{"formula": "ordered Hf1.5Zr1.5CN", "sg": "P1, triclinic", "case": "neutral Zr vacancy (next to 3 C), 30-atom cell, from the pure elements", "xc": "PET-OMat-S (machine-learned potential)", "formation energy [eV]": 4.50}
{"formula": "Pt2Sn3", "sg": "P63/mmc", "case": "neutral Pt vacancy, 30-atom cell, Sn-rich", "xc": "SevenNet-0 (machine-learned potential)", "formation energy [eV]": 0.02}
{"formula": "Ge5Si3", "sg": "P1", "case": "neutral Si vacancy (site 1 of 6), 32-atom cell, Si-rich", "xc": "RPBE", "remark": "doubtful: it includes the strain energy of another functional's geometry", "formation energy [eV]": 1.91}
{"formula": "RuRhAl2", "sg": "P4/mmm, tetragonal", "case": "neutral Rh on the Ru site, 32-atom cell, from the pure elements", "xc": "r2SCAN meta-GGA", "remark": "doubtful: it includes the strain energy of another functional's geometry", "formation energy [eV]": -1.10}
{"formula": "W2C (tungsten hemicarbide)", "sg": "Pbcn, orthorhombic", "case": "neutral C interstitial, 24-atom cell, W-rich", "xc": "DFT (PBEsol)", "formation energy [eV]": 1.82}
{"formula": "chalcopyrite copper indium selenide", "sg": "I-42d, tetragonal", "case": "neutral Cu interstitial, 32-atom cell, from the pure elements", "xc": "DFT (PBE)", "formation energy [eV]": 1.63}
{"formula": "Mg2ZnO3", "sg": "P-3m1, trigonal", "case": "neutral O vacancy (next to 3 Mg and 3 Zn), 24-atom cell, from the pure elements", "xc": "SevenNet-0 (machine-learned potential)", "formation energy [eV]": 5.73}
{"formula": "Mg2ZnPAs", "sg": "P3m1", "case": "neutral As-on-Zn antisite, 30-atom cell, from the pure elements", "xc": "DFT (PBEsol)", "remark": "doubtful: it includes the strain energy of another functional's geometry", "formation energy [eV]": 1.95}
{"formula": "Ru3IrO8", "sg": "C2/m, monoclinic", "case": "neutral Ru vacancy (site 2 of 2), 24-atom cell, from the pure elements", "xc": "PBE+rVV10L", "remark": "doubtful: it includes the strain energy of another functional's geometry", "formation energy [eV]": 4.00}
{"formula": "ordered CdAs0.5P1.5", "sg": "C2, monoclinic", "case": "neutral Cd interstitial, 24-atom cell, from the pure elements", "xc": "r2SCAN meta-GGA", "formation energy [eV]": 1.55}
{"formula": "BiSb3Se3Te3", "sg": "Cm, monoclinic", "case": "neutral Se vacancy (site 2 of 3), 30-atom cell, from the pure elements", "xc": "PET-MAD-S 1.6+D3(BJ) (machine-learned potential)", "formation energy [eV]": 1.78}
{"formula": "PbSnSSe", "sg": "R3m, rhombohedral", "case": "neutral Sn on the S site, 28-atom cell, from the pure elements", "xc": "DFT (PBEsol)", "formation energy [eV]": 2.19}
{"formula": "Co2Si", "sg": "Pnma", "case": "neutral B interstitial, 24-atom cell, Si-rich", "xc": "MACE-MPA-0 (machine-learned potential)", "formation energy [eV]": 1.45}
{"formula": "ordered Cd0.25Zn0.75S", "sg": "P3m1, trigonal", "case": "neutral Cd on the Zn site (site 1 of 3), 32-atom cell, from the pure elements", "xc": "MACE-MPA-0 (machine-learned potential)", "formation energy [eV]": 0.43}
{"formula": "ScAlN2", "sg": "P4/mmm", "case": "neutral Sc vacancy, 32-atom cell, from the pure elements", "xc": "DFT (PBEsol)", "formation energy [eV]": 9.19}
{"formula": "InGaZnO4 (indium gallium zinc oxide)", "sg": "R3m, rhombohedral", "case": "neutral In vacancy, 28-atom cell, from the pure elements", "xc": "DFT-LDA", "remark": "doubtful: it includes the strain energy of another functional's geometry", "formation energy [eV]": 9.54}
{"formula": "Hf3ZrO8", "sg": "Pmm2", "case": "neutral O vacancy (site 2 of 6), 24-atom cell, from the pure elements", "xc": "optB86b-vdW", "remark": "doubtful: it includes the strain energy of another functional's geometry", "formation energy [eV]": 6.58}
{"formula": "alpha-trilithium antimonide", "case": "neutral Sb interstitial, 24-atom cell, Sb-rich", "xc": "WC", "remark": "doubtful: it includes the strain energy of another functional's geometry", "formation energy [eV]": 0.75}
{"formula": "Al4PAs3", "sg": "Pmm2", "case": "neutral As-on-Al antisite (next to 2 As and 2 P), 32-atom cell, from the pure elements", "xc": "DFT (PBEsol)", "formation energy [eV]": 2.33}
{"formula": "cubic KSF", "sg": "Fm-3m, cubic", "case": "neutral K vacancy, 36-atom cell, from the pure elements", "xc": "SevenNet-l3i5 (machine-learned potential)", "formation energy [eV]": 4.91}
{"formula": "ZrTi2N3", "sg": "P2/m, monoclinic", "case": "neutral N vacancy (site 1 of 4), 24-atom cell, from the pure elements", "xc": "DFT-LDA", "remark": "doubtful: it includes the strain energy of another functional's geometry", "formation energy [eV]": 3.70}
{"formula": "InGa2P3", "sg": "P6_3mc, hexagonal", "case": "neutral Ga vacancy (site 1 of 2), 36-atom cell, from the pure elements", "xc": "optB88-vdW", "remark": "doubtful: it includes the strain energy of another functional's geometry", "formation energy [eV]": 3.60}
{"formula": "Ga3PSb2", "sg": "P3m1", "case": "neutral Ga interstitial, 24-atom cell, from the pure elements", "xc": "PET-MAD-S 1.6 (machine-learned potential)", "formation energy [eV]": 2.09}
{"formula": "LuAlO3 (lutetium orthoaluminate)", "sg": "Cm, monoclinic", "case": "neutral Al vacancy (4-fold site), 30-atom cell, from the pure elements", "xc": "PBE+D3(BJ)", "remark": "doubtful: it includes the strain energy of another functional's geometry", "formation energy [eV]": 12.13}
{"formula": "orthorhombic PtSi", "sg": "Pnma", "case": "neutral Pt vacancy, 32-atom cell, Pt-rich", "xc": "DFT (PBEsol)", "formation energy [eV]": 1.85}
{"formula": "TaSiC2", "sg": "P3m1, trigonal", "case": "neutral Si on the C site (site 5 of 6), 36-atom cell, from the pure elements", "xc": "PET-MAD-S 1.6 (machine-learned potential)", "formation energy [eV]": 3.29}
{"formula": "Cr3Si-type Ti3Hg", "case": "neutral Ti vacancy, 32-atom cell, Ti-rich", "xc": "PET-OMAD-S (machine-learned potential)", "formation energy [eV]": 2.09}
{"formula": "ordered WS0.5Se1.5", "sg": "P-1, triclinic", "case": "neutral Se on the S site, 24-atom cell, from the pure elements", "xc": "PBE+D3(BJ)", "formation energy [eV]": 0.59}
{"formula": "Zr2Sn2S3Se5", "sg": "P1", "case": "neutral Zr vacancy (next to 2 S and 4 Se), 24-atom cell, from the pure elements", "xc": "optB86b-vdW", "remark": "doubtful: it includes the strain energy of another functional's geometry", "formation energy [eV]": 6.68}
{"formula": "BaHfS3 (barium hafnium sulfide)", "sg": "Pm-3m, cubic", "case": "neutral S vacancy, 40-atom cell, from the pure elements", "xc": "DFT (PBE)", "remark": "doubtful", "formation energy [eV]": 2.30}
{"formula": "TiVGe2Si2", "sg": "F222", "case": "neutral V vacancy, 36-atom cell, from the pure elements", "xc": "r2SCAN+rVV10+SOC", "remark": "doubtful: it includes the strain energy of another functional's geometry", "formation energy [eV]": 2.92}
{"formula": "WGeSi", "sg": "I4mm", "case": "neutral Ge-on-W antisite, 27-atom cell, from the pure elements", "xc": "WC", "remark": "doubtful: it includes the strain energy of another functional's geometry", "formation energy [eV]": 3.97}